Relaxed structures from a DFT study of Mn on Al's site at the Al core of the 90° Shockley partial in AlAs (F-43m)

They can include metastable forms and reference structures, such as a clean host or a free molecule. Learned potentials proposed many of the starting structures, and made any amorphous part.

The defect in the dipole's cell (Al287As288Mn, net moment 4 μB), relaxed in r2SCAN:
576
Lattice="19.6482 -19.728 0.0167 22.0094 19.728 -0.0284 0 0 16.0645" pbc="T T T"
Al 18.012 -12.732 0.009
As 10.991 -10.267 0.022
As 17.98 -10.269 0.007
Al 20.304 -9.45 0.005
As 20.341 -6.987 0.006
As 27.229 -7.001 0.004
Al 22.66 -6.161 0.003
Al 29.538 -6.216 0.025
Al 8.609 -6.136 0.014
As 36.279 -3.795 -0.007
As 8.517 -3.686 0.017
As 22.791 -3.697 0.001
As 29.604 -3.747 0.02
Al 3.825 -2.863 0.008
Al 18.203 -2.865 -0.002
As 3.482 -0.411 0.036
As 35.478 2.834 0.008
As 7.646 2.882 -0.002
As 21.191 2.875 -0.005
Al 23.52 3.713 -0.006
Al 16.684 3.761 0.004
As 30.653 6.117 0.039
As 16.757 6.204 0.012
As 23.634 6.172 0
Al 12.163 6.994 -0.011
Al 19.052 7.005 0.004
Al 25.963 6.988 0.005
Al 32.991 6.974 0.004
As 12.157 9.433 -0.004
As 19.07 9.457 0.008
As 25.999 9.45 0.001
Al 14.459 10.221 0.032
Al 21.369 10.286 -0.002
Al 28.326 10.275 0.011
As 21.328 12.746 -0.008
As 28.297 12.739 -0.006
Al 16.722 13.484 -0.001
Al 23.636 13.571 -0.012
As 23.52 16.031 -0.026
Al 18.887 16.831 -0.024
Al 7.955 0.41 0.077
Al 30.636 3.636 0.1
As 14.431 12.668 0.077
Al 31.92 -3.019 0.232
Al 13.955 0.627 0.26
As 32.477 -0.61 0.745
Al 11.654 0.614 1.421
As 34.78 -0.615 1.749
As 12.271 -3.594 1.876
As 28.847 -0.472 1.944
Al 24.365 0.429 1.934
As 10.974 2.947 1.942
As 16.985 -16.842 2.009
Al 19.3 -16.014 2.012
As 19.18 -13.557 2.013
As 26.066 -13.521 1.994
Al 14.483 -12.758 2.018
Al 21.493 -12.737 2.01
As 14.478 -10.276 2.011
As 21.454 -10.277 2.01
As 28.335 -10.264 2.005
Al 23.762 -9.452 2.01
Al 30.652 -9.519 2.015
Al 9.83 -9.401 2.034
Al 16.815 -9.445 2.016
As 30.642 -7.084 2.019
As 16.855 -6.975 2.018
As 23.789 -6.993 2.01
As 9.844 -6.911 2.021
Al 19.193 -6.158 2.014
Al 26.097 -6.184 2.008
Al 12.198 -6.071 1.959
As 5.033 -3.673 2.026
As 19.327 -3.694 2.017
As 26.194 -3.72 2.003
Al 35.15 -3.047 2.018
Al 21.667 -2.86 2.004
Al 28.5 -2.932 2.018
Al 14.706 -2.816 1.989
As 22.013 -0.408 1.982
Al 17.542 0.409 2.032
Al 39.333 0.434 1.96
As 4.228 2.871 1.999
As 17.769 2.87 2.009
As 24.693 2.878 1.992
Al 34.201 3.588 2.02
Al 20.069 3.705 2.01
Al 27.059 3.683 2.003
Al 6.491 3.76 1.967
Al 13.24 3.8 1.979
As 34.152 6.084 2.002
As 13.299 6.238 2.012
As 20.18 6.165 2.012
As 27.142 6.151 2.009
Al 8.712 7.025 1.97
Al 15.606 6.991 2.019
Al 22.487 7 2.01
As 15.615 9.436 2.035
As 29.516 9.447 2.021
As 22.523 9.462 2.008
Al 17.91 10.255 2.017
Al 24.84 10.29 2.008
As 17.87 12.71 2.017
As 24.811 12.754 2
Al 20.16 13.55 2.002
Al 27.133 13.592 2.004
As 20.041 16.009 1.986
Al 22.33 16.852 1.98
As 22.006 19.308 1.966
Al 32.933 -6.306 2.126
Al 7.36 -2.793 2.053
As 15.27 -0.42 2.058
Al 4.633 0.424 2.054
Al 29.487 6.963 2.05
As 6.994 -0.349 2.181
As 31.767 2.784 2.155
As 32.891 -3.869 2.268
Al 31.078 0.414 2.478
As 11.823 -0.395 3.708
Al 11.209 -2.762 3.934
As 38.124 -0.421 3.912
Al 27.696 0.418 3.9
Al 35.744 0.419 3.884
As 20.443 -16.851 4.022
Al 22.745 -16.022 4.025
As 15.683 -13.565 4.02
As 22.631 -13.566 4.022
Al 18.011 -12.738 4.02
Al 24.929 -12.741 4.017
As 10.994 -10.278 4.034
As 17.983 -10.275 4.019
As 24.885 -10.289 4.019
Al 20.306 -9.454 4.019
Al 27.185 -9.487 4.014
Al 13.321 -9.406 4.016
As 20.343 -6.992 4.018
As 27.183 -7.048 4.019
As 13.343 -6.919 3.998
Al 29.499 -6.337 4.026
Al 22.659 -6.164 4.016
Al 15.7 -6.123 4.027
Al 8.688 -6.007 4.03
As 29.49 -3.917 4.01
As 36.285 -3.771 4.048
As 15.806 -3.657 4.038
As 22.784 -3.702 4.012
As 8.719 -3.491 4.032
Al 3.792 -2.875 4.021
Al 18.187 -2.851 4.025
Al 25.1 -2.877 4.007
As 3.431 -0.424 4.011
As 25.393 -0.42 3.979
Al 1.119 0.423 3.994
Al 14.111 0.394 4.045
Al 20.918 0.422 4.028
As 28.212 2.841 4.034
As 14.332 2.867 3.97
As 21.212 2.876 4.014
As 35.457 2.861 4.007
As 7.566 3.019 3.998
Al 16.627 3.688 4.01
Al 23.538 3.712 4.005
Al 37.802 3.702 3.984
Al 9.867 3.795 3.959
As 16.725 6.148 4.024
As 9.857 6.24 3.968
As 23.651 6.176 4.012
Al 12.156 7.02 4.012
Al 19.026 6.973 4.018
Al 25.979 7.002 4.015
Al 32.993 6.961 4.018
As 19.055 9.43 4.02
As 12.15 9.457 4.021
As 26.025 9.474 4.012
Al 14.465 10.209 4.05
Al 21.355 10.269 4.016
Al 28.356 10.321 4.02
As 21.315 12.729 4.009
As 28.363 12.807 4.006
Al 16.722 13.499 4.033
Al 23.621 13.557 4.005
As 23.497 16.015 3.991
Al 18.883 16.852 3.984
As 18.581 -0.409 4.079
As 30.649 6.11 4.082
As 14.448 12.646 4.093
Al 8.044 0.617 4.249
Al 30.622 3.628 4.151
Al 31.701 -3.043 4.271
As 31.185 -0.623 4.804
Al 10.363 0.608 5.361
As 28.873 -0.617 5.781
As 34.81 -0.479 5.925
Al 39.302 0.422 5.936
As 10.982 2.937 5.939
As 16.961 -16.851 6.024
Al 19.284 -16.024 6.03
As 19.169 -13.564 6.033
As 26.064 -13.523 6.039
Al 14.518 -12.723 6.031
Al 21.484 -12.744 6.033
As 14.496 -10.255 6.02
As 21.445 -10.284 6.031
As 28.337 -10.268 6.021
Al 23.752 -9.461 6.027
Al 30.647 -9.5 6.046
Al 9.832 -9.405 6.04
Al 16.83 -9.438 6.028
As 16.87 -6.976 6.024
As 23.773 -7.005 6.029
As 9.844 -6.914 6.034
Al 19.204 -6.159 6.027
Al 26.082 -6.213 6.029
Al 12.194 -6.066 6.023
As 26.154 -3.76 6.025
As 5.009 -3.703 6.019
As 19.338 -3.7 6.026
As 12.255 -3.58 6.025
Al 28.463 -3.038 6.007
Al 21.675 -2.865 6.025
Al 35.126 -2.945 6.038
Al 7.324 -2.81 6.019
As 22.027 -0.416 6.037
Al 4.474 0.414 6.05
Al 24.346 0.441 6.009
As 4.218 2.875 6.022
As 17.75 2.866 6.022
As 24.677 2.888 6.023
Al 13.269 3.728 5.982
Al 20.063 3.694 6.018
Al 27.03 3.705 6.02
Al 6.49 3.756 6.028
As 13.292 6.181 6.004
As 20.174 6.157 6.025
As 27.133 6.168 6.03
As 34.2 6.161 6.025
Al 8.715 7.015 5.983
Al 15.594 6.971 6.032
Al 22.485 6.99 6.02
As 22.519 9.452 6.021
As 29.512 9.462 6.035
Al 17.908 10.237 6.029
Al 24.836 10.277 6.019
As 17.877 12.689 6.029
As 24.801 12.738 6.011
Al 20.158 13.552 6.015
Al 27.121 13.57 6.007
As 20.037 16.016 5.996
Al 22.327 16.856 5.996
As 22.003 19.315 5.972
As 30.64 -7.061 6.055
Al 32.942 -6.299 6.112
Al 14.667 -2.796 6.065
As 6.744 -0.412 6.076
Al 17.387 0.418 6.076
Al 34.279 3.698 6.051
Al 29.475 6.985 6.065
As 15.609 9.42 6.055
As 32.909 -3.857 6.198
As 15.012 -0.352 6.185
As 31.946 2.836 6.174
Al 32.596 0.456 6.488
As 10.201 -0.424 7.633
Al 10.841 -2.794 7.935
Al 27.937 0.422 7.917
Al 35.964 0.399 7.888
Al 9.886 3.78 7.946
As 20.441 -16.854 8.041
Al 22.743 -16.024 8.045
As 15.683 -13.557 8.043
As 22.638 -13.563 8.041
Al 18.011 -12.732 8.043
Al 24.93 -12.709 8.039
As 17.98 -10.269 8.041
As 24.9 -10.257 8.037
Al 27.209 -9.457 8.031
Al 13.328 -9.429 8.032
Al 20.304 -9.449 8.04
As 13.369 -6.958 8.01
As 20.341 -6.986 8.041
As 27.228 -7 8.038
Al 22.66 -6.161 8.039
Al 8.613 -6.133 8.044
Al 15.717 -6.145 8.036
As 36.278 -3.796 8.026
As 8.52 -3.678 8.037
As 15.846 -3.688 8.037
As 22.791 -3.696 8.036
Al 3.814 -2.867 8.036
Al 18.205 -2.868 8.039
Al 25.112 -2.863 8.028
As 25.555 -0.416 7.957
As 38.267 -0.433 7.976
Al 1.104 0.417 8.042
Al 7.928 0.399 8.035
Al 20.882 0.423 8.027
As 35.477 2.833 8.042
As 7.637 2.874 8.001
As 21.191 2.874 8.034
As 28.243 2.861 8.006
As 14.411 3.018 8.015
Al 23.52 3.713 8.03
Al 37.804 3.71 8.018
Al 16.692 3.76 8.032
As 9.854 6.221 7.983
As 16.756 6.202 8.041
As 23.634 6.172 8.034
Al 12.162 6.987 8.011
Al 19.051 7.003 8.035
Al 25.964 6.988 8.038
Al 32.991 6.972 8.035
As 12.155 9.427 8.023
As 19.068 9.455 8.04
As 26 9.451 8.033
Al 21.367 10.283 8.03
Al 28.327 10.277 8.043
As 21.324 12.743 8.025
As 28.3 12.741 8.023
Al 16.72 13.482 8.031
Al 23.631 13.567 8.019
As 23.512 16.026 8.005
Al 18.885 16.83 8.01
As 10.992 -10.269 8.052
Al 29.537 -6.216 8.057
As 29.603 -3.747 8.052
As 3.441 -0.418 8.094
As 18.557 -0.423 8.051
Al 30.636 3.635 8.132
As 30.653 6.116 8.071
Al 14.457 10.218 8.063
As 14.43 12.665 8.108
Al 31.92 -3.019 8.264
Al 13.976 0.619 8.257
As 32.477 -0.61 8.776
Al 11.631 0.627 9.297
As 34.779 -0.616 9.783
As 12.248 -3.584 9.898
As 10.982 2.946 9.935
As 16.984 -16.842 10.045
Al 19.3 -16.014 10.05
As 19.179 -13.557 10.049
As 26.078 -13.542 10.03
Al 21.492 -12.737 10.048
As 14.477 -10.278 10.048
As 21.454 -10.278 10.045
As 28.339 -10.279 10.034
Al 23.762 -9.452 10.047
Al 30.653 -9.524 10.044
As 30.642 -7.088 10.05
As 23.79 -6.993 10.044
As 9.842 -6.916 10.049
Al 26.098 -6.185 10.042
Al 12.192 -6.065 9.985
As 26.195 -3.722 10.036
Al 21.666 -2.861 10.04
Al 14.684 -2.815 10.024
As 28.849 -0.473 9.976
As 22.014 -0.41 10.026
Al 24.365 0.429 9.971
Al 39.328 0.433 10.002
As 4.247 2.869 10.031
As 17.753 2.868 10.048
As 24.692 2.878 10.027
Al 6.52 3.734 9.999
Al 20.058 3.701 10.046
Al 27.058 3.682 10.036
Al 13.242 3.808 9.997
As 34.151 6.083 10.035
As 13.298 6.242 10.037
As 20.174 6.162 10.045
As 27.141 6.15 10.042
Al 8.723 7.007 9.998
Al 15.606 6.991 10.049
Al 22.483 6.997 10.043
As 22.52 9.46 10.04
Al 17.909 10.254 10.049
Al 24.837 10.287 10.04
As 17.869 12.709 10.05
As 24.809 12.751 10.031
Al 20.159 13.549 10.035
Al 27.131 13.586 10.033
As 20.041 16.008 10.019
Al 22.329 16.85 10.014
As 21.999 19.306 10.018
Al 14.482 -12.759 10.053
Al 9.83 -9.405 10.064
Al 16.814 -9.446 10.051
As 16.856 -6.977 10.056
Al 19.193 -6.159 10.05
As 5.027 -3.678 10.051
As 19.327 -3.696 10.056
Al 35.15 -3.049 10.051
Al 28.501 -2.933 10.051
Al 7.357 -2.819 10.076
As 15.192 -0.408 10.13
Al 4.644 0.422 10.077
Al 17.488 0.409 10.084
Al 34.2 3.588 10.053
Al 29.486 6.962 10.082
As 15.614 9.436 10.066
As 29.515 9.446 10.053
Al 32.933 -6.308 10.158
As 7.026 -0.367 10.169
As 31.767 2.783 10.188
As 32.89 -3.87 10.3
Al 31.079 0.414 10.51
As 11.574 -0.355 11.6
Al 11.158 -2.751 11.949
As 38.119 -0.422 11.95
Al 27.7 0.417 11.932
Al 35.741 0.419 11.919
Al 24.939 -12.751 12.05
Al 27.191 -9.496 12.044
Al 13.317 -9.399 12.048
As 27.185 -7.055 12.05
As 13.335 -6.909 12.028
Al 22.66 -6.164 12.049
As 29.491 -3.919 12.042
As 22.786 -3.704 12.045
Al 25.102 -2.878 12.04
As 3.467 -0.422 12.049
As 25.399 -0.422 12.011
Al 1.141 0.424 12.031
As 14.292 2.88 12.008
As 21.203 2.874 12.048
As 35.456 2.861 12.041
As 7.629 2.981 12.028
Al 16.601 3.684 12.044
Al 23.532 3.709 12.038
Al 37.801 3.702 12.018
Al 9.925 3.771 11.999
As 9.869 6.222 11.996
As 23.646 6.173 12.045
Al 12.16 7.021 12.045
Al 25.975 6.999 12.047
As 26.02 9.471 12.044
Al 21.355 10.268 12.048
As 21.317 12.73 12.042
As 28.355 12.799 12.037
Al 23.624 13.559 12.037
As 23.504 16.018 12.023
Al 18.883 16.852 12.017
As 20.457 -16.851 12.054
Al 22.761 -16.025 12.057
As 15.681 -13.565 12.055
As 22.638 -13.569 12.054
Al 18.01 -12.738 12.054
As 10.993 -10.277 12.066
As 17.982 -10.277 12.053
As 24.89 -10.297 12.05
Al 20.305 -9.456 12.052
As 20.344 -6.995 12.052
Al 29.5 -6.34 12.058
Al 15.695 -6.118 12.06
Al 8.68 -6.03 12.06
As 36.285 -3.771 12.081
As 15.791 -3.652 12.072
As 8.7 -3.523 12.057
Al 3.802 -2.876 12.054
Al 18.175 -2.852 12.059
As 18.552 -0.409 12.116
Al 13.93 0.42 12.07
Al 20.9 0.421 12.062
As 28.213 2.84 12.066
As 16.717 6.146 12.056
As 30.649 6.11 12.114
Al 19.02 6.97 12.05
Al 32.993 6.961 12.05
As 19.054 9.429 12.052
As 12.151 9.458 12.051
Al 14.466 10.209 12.082
Al 28.351 10.314 12.053
As 14.449 12.646 12.125
Al 16.723 13.499 12.066
Al 8.128 0.579 12.194
Al 30.622 3.629 12.183
Al 31.701 -3.044 12.303
As 31.187 -0.624 12.836
Mn 10.481 0.547 13.573
As 28.874 -0.619 13.813
Al 12.183 -6.046 14.05
Al 28.465 -3.039 14.039
As 34.807 -0.48 13.958
Al 24.347 0.44 14.037
Al 39.308 0.423 13.966
As 4.246 2.874 14.049
As 10.983 2.958 14.015
Al 20.049 3.692 14.049
Al 13.251 3.758 14.031
As 13.297 6.205 14.043
Al 8.729 7.004 14.016
As 24.805 12.743 14.043
Al 20.162 13.555 14.048
Al 27.127 13.575 14.042
As 20.043 16.019 14.028
Al 22.333 16.858 14.029
As 22.013 19.316 14
As 16.965 -16.851 14.055
Al 19.289 -16.024 14.059
As 19.171 -13.565 14.063
As 26.081 -13.543 14.065
Al 14.516 -12.72 14.063
Al 21.486 -12.746 14.062
As 14.493 -10.251 14.051
As 21.447 -10.286 14.062
As 28.342 -10.277 14.052
Al 23.754 -9.462 14.055
Al 30.65 -9.502 14.079
Al 9.831 -9.406 14.073
Al 16.828 -9.437 14.059
As 30.641 -7.062 14.088
As 16.868 -6.975 14.054
As 23.775 -7.007 14.059
As 9.841 -6.916 14.068
Al 32.943 -6.299 14.145
Al 19.203 -6.159 14.058
Al 26.084 -6.215 14.059
As 26.156 -3.762 14.056
As 5.022 -3.693 14.055
As 19.336 -3.702 14.053
As 12.222 -3.553 14.052
Al 21.673 -2.866 14.054
Al 35.126 -2.945 14.07
Al 7.347 -2.821 14.055
Al 14.638 -2.786 14.094
As 6.875 -0.392 14.097
As 22.028 -0.418 14.058
Al 4.557 0.419 14.065
Al 17.327 0.422 14.095
As 17.731 2.866 14.053
As 24.677 2.888 14.053
Al 6.528 3.731 14.064
Al 27.03 3.705 14.052
Al 34.278 3.699 14.083
As 20.169 6.156 14.056
As 27.132 6.167 14.061
As 34.199 6.162 14.057
Al 15.599 6.981 14.068
Al 22.481 6.989 14.052
Al 29.475 6.984 14.098
As 15.613 9.428 14.088
As 22.519 9.453 14.054
As 29.511 9.461 14.068
Al 17.912 10.242 14.062
Al 24.837 10.279 14.052
As 17.88 12.693 14.062
As 32.909 -3.858 14.231
As 14.919 -0.333 14.195
As 31.945 2.836 14.206
Al 32.594 0.457 14.521
As 10.21 -0.447 15.868
Al 27.937 0.422 15.948
Al 35.964 0.4 15.918
As 13.364 -6.948 16.035
Al 10.836 -2.8 16.012
As 18.557 -0.421 16.045
As 25.555 -0.417 15.986
As 38.268 -0.433 16.003
Al 20.881 0.424 16.041
As 28.243 2.861 16.038
Al 37.805 3.71 16.048
Al 9.897 3.796 16.005
As 9.853 6.235 16.034
As 20.447 -16.854 16.066
Al 22.749 -16.026 16.069
As 15.684 -13.556 16.073
As 22.641 -13.564 16.068
Al 24.934 -12.709 16.057
As 24.902 -10.257 16.063
Al 27.211 -9.457 16.059
Al 13.326 -9.422 16.061
Al 15.714 -6.141 16.062
As 15.842 -3.684 16.053
Al 25.113 -2.864 16.057
Al 1.131 0.418 16.058
As 14.402 3.024 16.052
